First-principles data

Crystal  Space group  Case  Functional  Remark  Result
MnPb2Si2O7Cl  P4bm  -  HSE06  -  E (HSE06) 111 GPa; modulus of rigidity (G) 44.2 GPa; Heyd–Scuseria–Ernzerhof (HSE06) bulk modulus B 77 GPa; polycrystalline Poisson's ratio 0.259
Al3Ti5Ba  P4/nmm  -  r2SCAN  -  cell volume per atom 21 Å3/atom
LaMgNiN3  C2/m  -  r2SCAN  -  mass density 4.49 g/cm³; energy relative to the most stable decomposition products 187 meV per atom; cohesion energy 4.70 eV/atom; Fermi-level density of states 0.17 per eV per atom
YCuS2  P3m1  metal: Li, role: anode  r2SCANh  -  average discharge voltage to a 0.05 V cutoff vs. Li metal 0.76 V; lithium storage capacity with a lower cutoff voltage of 0.05 V 495 mAh/g; relative volume change upon reaction with lithium down to 0.05 V 66 %
Fe2AsP  P21/m  -  PBEsol  -  mass density 7.59 g/cm³; Fermi-level density of states 0.27 per eV per atom
Sn2TiAs4  I-4  -  r2SCAN+rVV10  -  formation energy per atom -0.1 eV/atom
antiperovskite ZnCo3C  -  -  PBEsol  -  net magnetization 0.2 Bohr magnetons per atom
TaGa2O5  P21/c  spin polarization neglected  r2SCAN  -  mass density 7.08 g/cm³; cohesion energy 5.91 eV/atom
SnCaP2  I-42d  -  the relaxation of a second structure type (r2SCAN+rVV10)  -  DFT band gap in the α-NaFeO2-type structure 0.00 eV
NbFe2Rh3  P4/mmm  -  r2SCAN  the magnetic order is undecided  net magnetization 0.0 Bohr magnetons per atom
SiS3  P-1  -  r2SCAN+rVV10  -  formation energy per atom -0.6 eV/atom
Ta3Te5  C2/m  -  r2SCAN+rVV10  -  mass density 9.20 g/cm³; energy relative to the most stable decomposition products 11 meV per atom; cohesion energy 5.10 eV/atom; Fermi-level density of states 0.30 per eV per atom
TiSrC  P21/m  -  r2SCAN  -  largest atomic magnetic moment 0.09 μB; magnetization 0.02 T; spin polarization ratio at the Fermi energy (absolute value) 7 %
BaAl(BO3)F2  P-62c  -  r2SCAN  -  bulk elastic modulus 79 GPa
Hf3Cr2GaN  Fd-3m  -  r2SCAN  -  largest atomic magnetic moment 3.00 μB; magnetization 0.00 T; spin polarization ratio at the Fermi energy (absolute value) 0.00 %; energetic preference for ferromagnetism over the lowest-lying alternative ordering -148 meV per magnetic atom
GeWTe3  P4/nmm  -  r2SCAN+rVV10  -  formation energy per atom 0.3 eV/atom
VAg3O4  P21212  -  r2SCAN  -  computed band gap volume deformation potential -1.64 eV; band gap pressure coefficient 22.7 meV per GPa; computed dE_g^dir/d ln V -1.69 eV
Mo2Fe4O9  P-1  -  r2SCAN+U  -  E(trial's own order) − E(lowest order found, collinear or not) 10.0 meV per magnetic atom; energy lowering due to spin noncollinearity with the structure frozen 6.9 meV per magnetic atom; stabilisation energy of non-collinear magnetic order with respect to the lowest-energy collinear order 10.0 meV per magnetic atom; stabilization energy of the lowest collinear or noncollinear state relative to the ferromagnet 263 meV per magnetic atom
BiScTe3  P21/m  -  r2SCAN  -  formation energy per atom -0.8 eV/atom
Au2CoTe5  P2/m  -  r2SCAN+rVV10  -  formation energy per atom 0.0 eV/atom
LiMnGe  P63/mmc  -  r2SCAN  -  cell volume per atom 15 Å3/atom
SnTiSi  P21  -  r2SCAN  -  net magnetization 0.0 Bohr magnetons per atom
ZnY2GeO6  I-42m  -  r2SCAN  -  mass density 5.17 g/cm³; energy relative to the most stable decomposition products 154 meV per atom; cohesion energy 5.78 eV/atom
Fe2Y3Si4  Amm2  -  r2SCAN  -  computed band gap 0.0 eV